[BEEF-vdW] ZrZn₂Ga in P4/mmm: density of states within about 0.2 eV of the Fermi level = 0.320 states/eV per atom, mean Fermi velocity = 6.234 10⁵ m/s
[HSE06] Zn₃Al in R3̄m (remark: doubtful): density of states within about 0.2 eV of the Fermi level = 0.260 states/eV per atom, mean Fermi velocity = 11.58 10⁵ m/s
[N12] Au₃ZnGa₂ in P4/mmm (remark: doubtful: it relaxed to a cell whose proportions differ from the given one's by over 8%): density of states within about 0.2 eV of the Fermi level = 0.277 states/eV per atom
[r2SCAN] Mg₂TiCd in P4/mmm (remark: not the ground state): density of states within about 0.2 eV of the Fermi level = 0.497 states/eV per atom, mean Fermi velocity = 4.799 10⁵ m/s, spin polarisation near the Fermi level = -11.55 %, largest spin moment on one atom = 1.505 μB, Drude plasma energy (mean over directions) = 4.679 eV, Drude plasma energy (in the basal plane) = 4.828 eV
[r2SCAN] Ag4Al3 in Immm, +1% biaxial strain in the (001) plane: density of states within about 0.2 eV of the Fermi level = 0.253 states/eV per atom, energy relative to the unstrained cell = 1.559 meV/atom, mean in-plane stress, positive in tension = 1.551 GPa
[r2SCAN] Ti₂VAu in P4/mmm (remark: doubtful: the average over energy may be far from the value at the Fermi level itself, and can even change the other way): density of states within about 0.2 eV of the Fermi level = 1.016 states/eV per atom
[LDA] BiAlPAs in P4̄m2, in the unit cell of TlAlPAs: density of states within about 0.2 eV of the Fermi level = 0.201 states/eV per atom
[rev-vdW-DF2] Nb₂MoPd in P4/mmm: density of states within about 0.2 eV of the Fermi level = 0.971 states/eV per atom, mean Fermi velocity = 3.737 10⁵ m/s
[r2SCAN] MgCdPd₃Si in R3m, uniaxially strained by +0.8% along [11̄00]: density of states within about 0.2 eV of the Fermi level = 0.197 states/eV per atom, energy relative to the unstrained cell = 0.480 meV/atom, uniaxial stress, positive in tension = 1.173 GPa
[r2SCAN+D3(BJ)-ATM+SOC] YAg2Zn2 in I4/mmm, +2.4% biaxial strain in the (110) plane: density of states within about 0.2 eV of the Fermi level = 0.502 states/eV per atom
[r2SCAN+SOC] Ca2IrGaN in P4/mmm: density of states within about 0.2 eV of the Fermi level = 0.474 states/eV per atom
[HSE06] HfMo₃C₂N₂ in P3m1: density of states within about 0.2 eV of the Fermi level = 0.273 states/eV per atom